Relaxed structures from a DFT study of Mg on In's site at the In core of the 30° Shockley partial in InP (F-43m)

They can include metastable forms and reference structures, such as a clean host or a free molecule. Learned potentials proposed many of the starting structures, and made any amorphous part.

The defect in the dipole's cell (In287MgP288, charge +2, net moment 1 μB), relaxed in r2SCAN:
576
Lattice="22.3452 -20.4671 0.9988 21.172 20.4671 -0.9253 0 0 16.707" pbc="T T T"
P 13.005 9.784 -0.398
P 27.512 9.784 -0.252
In 15.432 10.629 -0.277
In 29.908 10.645 -0.337
P 15.461 13.196 -0.261
P 17.894 6.39 -0.221
P 25.142 6.377 -0.18
In 20.311 7.23 -0.183
In 27.541 7.234 -0.238
P 20.283 9.785 -0.207
In 22.695 10.631 -0.2
P 22.697 13.187 -0.17
In 17.886 14.043 -0.183
In 25.103 14.038 -0.202
P 22.81 2.968 -0.09
In 17.968 3.838 -0.145
In 25.208 3.824 -0.108
P 17.954 16.606 -0.097
P 25.128 16.592 -0.125
In 20.383 17.47 -0.073
In 15.861 0.444 0.042
P 13.523 -0.478 0.141
P 20.545 -0.428 0.056
In 22.949 0.417 0.053
In 30.209 0.452 0.056
In 20.705 -2.98 0.18
In 13.549 -3.032 0.292
In 27.998 -2.995 0.267
P 30.527 -7.237 0.404
P 32.979 -3.75 0.404
In 11.176 -6.562 0.479
In 32.943 -6.339 0.5
P 11.226 -4.048 0.49
P 8.738 -7.282 0.618
In 6.346 -3.006 0.732
In 35.442 -2.97 0.801
P 6.389 -0.443 0.866
In 4.056 0.469 0.982
P 35.687 -0.436 1.114
P 42.931 -0.436 1.079
In 40.535 0.428 1.136
P 4.406 3.002 1.235
In 6.86 3.83 1.3
P 6.92 6.386 1.42
In 35.943 3.94 1.469
P 35.984 6.474 1.535
P 9.973 -0.636 1.628
Mg 33.548 0.664 1.555
In 9.359 7.197 1.621
P 11.893 2.921 1.719
P 33.571 3.108 1.701
In 31.15 7.29 1.717
P 31.135 9.832 1.735
In 11.792 10.657 1.672
In 14.303 3.824 1.85
P 14.244 6.382 1.77
P 28.763 6.401 1.844
P 16.651 9.789 1.823
In 26.308 10.633 1.844
In 28.802 3.85 1.904
P 21.524 6.379 1.914
In 16.667 7.229 1.856
In 23.932 7.228 1.906
P 23.902 9.782 1.886
In 19.072 10.633 1.879
P 19.089 13.193 1.907
P 26.304 13.186 1.872
In 21.505 14.045 1.926
P 19.185 2.977 1.965
P 26.423 2.967 1.984
In 21.594 3.825 1.987
P 21.562 16.604 2.01
In 23.976 17.47 1.988
P 24.19 -0.441 2.141
In 12.243 0.41 2.143
In 19.352 0.429 2.148
In 26.585 0.416 2.126
In 21.941 -16.615 2.23
P 16.952 -0.424 2.192
P 31.433 -0.412 2.176
P 19.528 -17.481 2.268
P 22.006 -14.059 2.324
In 24.424 -13.209 2.335
In 21.998 -6.387 2.343
P 21.933 -3.833 2.272
In 17.104 -2.976 2.302
In 24.344 -2.993 2.288
In 17.22 -13.168 2.378
P 24.445 -10.65 2.371
P 17.208 -10.621 2.416
In 19.618 -9.781 2.369
In 26.866 -9.81 2.421
P 19.587 -7.228 2.356
P 26.858 -7.248 2.394
In 14.754 -6.397 2.443
P 14.71 -3.843 2.406
P 29.244 -3.843 2.381
In 31.654 -2.95 2.429
In 29.279 -6.407 2.473
In 9.961 -3.1 2.472
P 31.725 -10.693 2.569
In 12.376 -9.808 2.559
P 12.357 -7.262 2.603
P 34.158 -7.23 2.611
In 7.532 -6.434 2.713
In 36.591 -6.414 2.819
P 7.558 -3.884 2.77
In 7.821 0.429 2.797
P 36.646 -3.846 2.898
In 39.089 -3.004 2.992
P 2.962 -0.438 3.087
In 0.574 0.437 3.136
P 39.293 -0.443 3.203
In 36.921 0.461 3.196
P 8.135 2.928 3.373
P 37.104 3.006 3.526
In 34.777 7.28 3.643
In 10.593 3.721 3.746
P 10.584 6.306 3.732
In 32.345 3.95 3.757
P 32.359 6.48 3.801
In 13 7.207 3.84
P 13.005 9.782 3.779
In 29.924 10.661 3.832
In 27.548 7.246 3.933
P 27.524 9.798 3.924
In 15.429 10.632 3.902
P 15.453 13.2 3.918
P 15.528 2.971 3.976
P 30.005 3.001 4.002
In 17.953 3.819 4.037
P 17.887 6.377 3.957
P 25.151 6.382 3.994
In 20.305 7.225 3.995
P 20.285 9.783 3.969
In 22.698 10.635 3.976
P 22.713 13.195 4.004
In 17.88 14.04 3.994
In 25.122 14.054 3.973
P 25.188 16.615 4.049
P 22.817 2.971 4.083
In 25.212 3.829 4.063
P 17.939 16.603 4.079
In 20.365 17.464 4.105
P 20.592 -0.435 4.224
In 15.663 0.427 4.242
In 22.984 0.421 4.219
In 30.128 0.454 4.167
P 23.128 -17.474 4.317
In 25.552 -16.613 4.329
P 27.77 -0.452 4.251
In 18.342 -16.605 4.365
P 25.626 -14.057 4.428
In 20.806 -13.197 4.417
P 23.21 -7.239 4.439
In 18.379 -6.389 4.448
P 18.321 -3.836 4.383
P 25.571 -3.844 4.395
In 20.722 -2.987 4.355
In 27.989 -3.005 4.44
P 13.223 -0.434 4.369
P 18.394 -14.049 4.456
In 28.052 -13.216 4.5
P 28.086 -10.653 4.521
P 20.815 -10.64 4.456
In 16.003 -9.791 4.516
In 23.231 -9.796 4.455
P 15.976 -7.242 4.514
In 25.629 -6.403 4.471
In 13.476 -2.983 4.473
P 13.601 -10.65 4.613
In 30.514 -9.815 4.637
P 30.523 -7.239 4.582
P 32.96 -3.763 4.572
In 11.113 -6.353 4.665
In 32.942 -6.355 4.675
P 11.058 -3.764 4.683
P 8.733 -7.256 4.793
In 6.433 -2.998 4.899
In 35.409 -3.004 4.979
P 6.731 -0.439 4.989
In 4.286 0.428 5.123
P 35.693 -0.433 5.309
P 42.858 -0.441 5.262
In 40.475 0.44 5.314
P 4.444 2.981 5.4
In 6.884 3.813 5.457
In 35.983 3.925 5.642
P 6.931 6.376 5.583
P 35.975 6.46 5.724
In 33.527 0.674 5.826
In 9.364 7.197 5.79
In 11.794 10.658 5.848
P 11.843 2.886 5.926
P 33.556 3.159 5.876
In 31.141 7.294 5.897
P 31.132 9.834 5.909
In 14.275 3.794 6.038
P 14.23 6.359 5.951
P 28.756 6.405 6.022
In 16.657 7.215 6.031
P 16.648 9.778 5.995
In 26.306 10.627 6.019
P 19.191 2.976 6.138
In 28.789 3.858 6.079
P 21.526 6.378 6.088
In 23.933 7.225 6.08
P 23.901 9.779 6.061
In 19.069 10.627 6.053
P 19.092 13.188 6.077
P 26.297 13.179 6.053
In 21.508 14.044 6.096
In 23.982 17.478 6.145
P 26.414 2.97 6.163
In 21.599 3.824 6.161
P 21.57 16.604 6.173
P 16.972 -0.434 6.288
P 24.169 -0.444 6.332
P 31.365 -0.442 6.313
In 19.366 0.427 6.282
In 26.556 0.42 6.319
P 19.512 -17.475 6.446
In 21.929 -16.61 6.409
P 22 -14.055 6.501
In 24.417 -13.2 6.513
P 24.443 -10.643 6.547
P 19.582 -7.232 6.541
In 21.995 -6.391 6.524
P 14.711 -3.853 6.532
P 21.929 -3.836 6.458
In 17.103 -2.985 6.457
In 24.339 -2.996 6.468
In 17.215 -13.175 6.558
P 17.203 -10.627 6.602
In 19.614 -9.785 6.55
In 26.866 -9.806 6.601
P 26.859 -7.244 6.572
In 14.758 -6.405 6.6
P 29.244 -3.835 6.56
In 31.673 -3 6.624
In 12.106 0.403 6.564
P 31.727 -10.693 6.743
In 12.374 -9.815 6.692
P 12.359 -7.271 6.692
In 29.281 -6.405 6.652
P 34.158 -7.229 6.791
In 7.526 -6.449 6.901
In 9.927 -3.099 6.912
In 36.589 -6.404 6.998
P 7.528 -3.903 6.99
P 36.634 -3.829 7.082
In 39.085 -3.006 7.17
P 2.991 -0.426 7.174
In 0.597 0.438 7.249
In 7.681 0.446 7.222
P 39.265 -0.443 7.394
In 36.899 0.478 7.471
P 8.091 2.964 7.574
P 9.932 -0.627 7.737
P 37.096 3.017 7.726
In 34.77 7.305 7.828
In 10.562 3.741 7.942
P 10.575 6.32 7.91
In 32.33 3.945 7.997
P 32.359 6.479 7.974
In 12.997 7.21 8.017
P 13.006 9.785 7.955
In 29.907 10.644 8.008
P 15.557 2.976 8.149
P 17.895 6.389 8.132
In 27.538 7.235 8.117
P 20.283 9.784 8.145
P 27.511 9.784 8.102
In 15.432 10.63 8.073
P 15.462 13.198 8.085
In 25.104 14.037 8.15
P 29.99 3.007 8.177
In 17.969 3.837 8.208
In 25.206 3.825 8.247
P 25.141 6.377 8.173
In 20.312 7.228 8.17
In 22.696 10.63 8.152
P 22.698 13.186 8.182
In 17.89 14.04 8.166
P 17.959 16.603 8.245
P 25.128 16.592 8.227
P 22.809 2.968 8.264
In 20.387 17.47 8.275
P 20.543 -0.43 8.408
P 27.779 -0.45 8.417
In 15.862 0.443 8.395
In 22.946 0.416 8.403
In 30.139 0.473 8.374
P 23.137 -17.475 8.481
In 25.563 -16.615 8.487
In 20.704 -2.982 8.533
P 13.524 -0.478 8.495
In 18.342 -16.604 8.55
P 18.392 -14.05 8.636
P 25.63 -14.058 8.593
In 20.805 -13.198 8.597
P 20.817 -10.643 8.634
In 23.232 -9.798 8.635
P 23.213 -7.24 8.617
In 18.365 -6.383 8.627
In 25.63 -6.403 8.649
P 18.297 -3.828 8.562
P 25.572 -3.844 8.572
In 13.549 -3.032 8.645
In 27.988 -3.003 8.623
In 28.06 -13.228 8.667
P 28.088 -10.662 8.695
In 15.989 -9.782 8.695
P 15.956 -7.229 8.695
P 13.576 -10.615 8.791
In 30.514 -9.819 8.813
P 30.523 -7.241 8.76
In 11.176 -6.562 8.832
P 11.227 -4.049 8.844
P 32.969 -3.765 8.767
In 32.943 -6.359 8.857
P 8.738 -7.283 8.968
In 6.346 -3.006 9.084
In 35.414 -2.966 9.174
P 6.391 -0.443 9.216
In 4.058 0.469 9.33
P 42.932 -0.435 9.419
P 35.624 -0.403 9.536
In 40.54 0.433 9.467
P 4.407 3.003 9.587
In 6.861 3.83 9.653
In 35.957 3.926 9.845
P 6.921 6.386 9.774
P 35.976 6.462 9.897
P 9.973 -0.636 9.981
In 9.359 7.196 9.975
In 11.794 10.654 10.027
P 11.893 2.92 10.072
P 33.542 3.161 10.081
P 14.244 6.381 10.123
In 31.136 7.306 10.07
P 31.131 9.843 10.085
In 14.303 3.824 10.203
P 28.758 6.4 10.2
In 16.668 7.228 10.208
P 16.652 9.788 10.172
P 23.902 9.782 10.24
In 19.073 10.632 10.231
In 26.307 10.633 10.198
P 26.303 13.187 10.226
P 19.186 2.977 10.319
P 26.419 2.97 10.342
In 21.595 3.825 10.342
In 28.799 3.85 10.283
P 21.524 6.379 10.267
In 23.931 7.228 10.261
P 19.091 13.192 10.257
In 21.506 14.044 10.278
In 23.977 17.47 10.34
P 21.564 16.603 10.359
P 31.303 -0.452 10.489
P 16.953 -0.424 10.545
P 24.175 -0.443 10.497
In 12.244 0.41 10.497
In 19.354 0.429 10.503
In 26.564 0.42 10.489
In 33.539 0.682 10.516
P 19.527 -17.479 10.618
In 21.942 -16.615 10.581
P 21.929 -3.835 10.627
In 24.34 -2.996 10.644
P 22.005 -14.058 10.676
In 17.214 -13.174 10.736
In 24.424 -13.21 10.688
P 24.444 -10.651 10.724
In 19.615 -9.785 10.724
P 19.584 -7.232 10.71
P 26.855 -7.249 10.749
In 21.995 -6.39 10.698
P 29.234 -3.843 10.74
In 17.104 -2.976 10.655
P 17.204 -10.626 10.771
In 26.865 -9.812 10.775
In 14.754 -6.397 10.797
In 29.277 -6.41 10.83
P 14.71 -3.843 10.76
In 9.961 -3.1 10.825
In 31.656 -2.993 10.803
P 31.726 -10.693 10.923
In 12.375 -9.807 10.914
P 12.357 -7.261 10.957
P 34.162 -7.232 10.969
In 7.531 -6.434 11.065
P 7.558 -3.884 11.123
In 7.82 0.429 11.15
In 36.597 -6.416 11.167
P 36.659 -3.847 11.241
In 39.109 -3.016 11.341
P 2.967 -0.438 11.434
P 39.357 -0.46 11.544
In 0.582 0.439 11.478
In 36.996 0.423 11.601
P 8.134 2.927 11.727
P 37.114 2.984 11.89
In 34.779 7.288 12.008
In 10.593 3.72 12.1
P 10.584 6.305 12.085
P 13.005 9.781 12.134
In 32.344 4.011 12.185
P 32.349 6.527 12.155
In 13 7.205 12.194
In 29.921 10.668 12.186
P 15.528 2.971 12.329
P 17.887 6.377 12.31
P 25.15 6.382 12.349
In 20.305 7.226 12.349
In 27.547 7.246 12.293
P 20.284 9.784 12.323
P 27.523 9.798 12.278
In 15.431 10.627 12.252
In 22.697 10.636 12.33
P 15.457 13.193 12.265
In 17.884 14.035 12.348
In 25.121 14.055 12.327
P 22.817 2.972 12.44
P 30.02 2.988 12.361
In 17.953 3.82 12.39
In 25.213 3.829 12.425
P 22.711 13.196 12.359
P 17.948 16.595 12.433
P 25.186 16.616 12.403
In 20.371 17.461 12.457
P 27.747 -0.456 12.607
P 20.591 -0.434 12.58
In 15.664 0.427 12.595
In 22.983 0.422 12.581
In 30.109 0.431 12.587
P 23.13 -17.473 12.666
In 18.344 -16.607 12.721
In 25.553 -16.612 12.681
P 18.321 -3.835 12.737
In 20.721 -2.986 12.71
P 13.224 -0.433 12.722
P 18.395 -14.051 12.811
P 25.628 -14.056 12.78
In 20.807 -13.198 12.771
P 20.815 -10.641 12.81
In 23.231 -9.797 12.809
P 23.209 -7.24 12.793
In 18.38 -6.388 12.802
In 25.627 -6.405 12.827
P 25.567 -3.846 12.75
In 13.476 -2.982 12.827
In 27.983 -3.005 12.806
In 28.054 -13.214 12.853
P 28.088 -10.651 12.874
In 16.005 -9.787 12.872
P 15.977 -7.24 12.868
P 30.528 -7.234 12.936
P 32.982 -3.756 12.932
P 13.603 -10.644 12.967
In 30.516 -9.812 12.991
In 11.113 -6.351 13.018
In 32.948 -6.35 13.032
P 11.057 -3.762 13.037
P 8.732 -7.25 13.146
In 6.431 -2.999 13.253
In 35.446 -3.003 13.332
P 6.728 -0.439 13.343
In 4.283 0.428 13.477
P 42.891 -0.446 13.61
P 35.804 -0.463 13.696
In 40.518 0.441 13.664
In 33.565 0.677 13.699
P 4.442 2.981 13.754
In 6.883 3.813 13.811
P 6.931 6.376 13.937
In 35.978 3.918 14.002
P 35.982 6.457 14.079
In 9.363 7.197 14.143
P 33.57 3.142 14.229
In 11.793 10.66 14.202
P 11.842 2.886 14.28
P 14.23 6.358 14.305
In 31.132 7.314 14.261
P 16.647 9.779 14.35
P 31.129 9.85 14.265
In 14.274 3.793 14.392
In 28.806 3.846 14.441
P 21.525 6.379 14.442
P 28.757 6.399 14.376
In 16.656 7.216 14.385
In 23.933 7.227 14.435
P 23.9 9.78 14.415
In 19.069 10.627 14.408
In 26.305 10.628 14.373
P 19.09 13.189 14.435
P 26.297 13.18 14.407
P 19.191 2.978 14.492
P 26.423 2.971 14.519
In 21.599 3.826 14.516
In 21.507 14.045 14.452
P 21.568 16.604 14.531
In 23.981 17.479 14.501
P 16.972 -0.433 14.642
In 19.366 0.429 14.638
P 24.175 -0.441 14.692
P 31.462 -0.391 14.657
In 26.565 0.421 14.69
P 19.521 -17.473 14.798
In 21.935 -16.608 14.762
P 21.93 -3.835 14.812
In 17.103 -2.983 14.812
In 24.34 -2.994 14.825
P 22.005 -14.052 14.853
In 17.218 -13.174 14.913
In 24.42 -13.197 14.866
P 24.447 -10.64 14.9
In 19.617 -9.784 14.905
P 19.584 -7.23 14.895
P 26.866 -7.238 14.925
In 21.996 -6.39 14.879
P 14.711 -3.851 14.886
P 29.262 -3.822 14.912
In 12.105 0.403 14.917
P 17.206 -10.625 14.956
In 12.374 -9.809 15.046
In 26.87 -9.801 14.954
P 12.36 -7.266 15.045
In 14.759 -6.403 14.954
In 29.288 -6.392 15.005
In 31.687 -2.947 14.969
P 31.727 -10.693 15.096
P 34.159 -7.228 15.146
In 7.526 -6.448 15.257
In 36.596 -6.419 15.349
P 7.527 -3.903 15.345
In 9.926 -3.099 15.266
P 36.656 -3.855 15.429
In 39.097 -3.005 15.524
P 2.993 -0.426 15.532
In 0.598 0.438 15.613
In 7.678 0.445 15.577
P 39.332 -0.448 15.737
In 36.969 0.46 15.832
P 8.089 2.964 15.928
P 9.931 -0.627 16.091
P 37.112 3.011 16.077
In 34.769 7.31 16.177
In 10.56 3.74 16.296
P 10.574 6.319 16.264
P 32.361 6.481 16.317
In 32.365 3.944 16.362
In 12.996 7.21 16.37
P 15.557 2.976 16.503
P 30.017 2.996 16.53
P 23.137 -17.474 16.836
In 25.563 -16.615 16.842
P 27.825 -0.441 16.768
In 18.345 -16.604 16.904
P 25.631 -14.058 16.947
P 18.298 -3.826 16.916
P 25.581 -3.839 16.924
P 18.401 -14.049 16.988
In 20.811 -13.196 16.95
In 28.061 -13.227 17.02
P 28.09 -10.66 17.048
P 20.822 -10.64 16.987
In 15.991 -9.779 17.048
In 23.236 -9.794 16.988
P 15.958 -7.227 17.048
P 23.217 -7.237 16.97
In 18.367 -6.381 16.98
In 25.635 -6.398 17.001
P 13.577 -10.609 17.142
In 30.516 -9.815 17.166
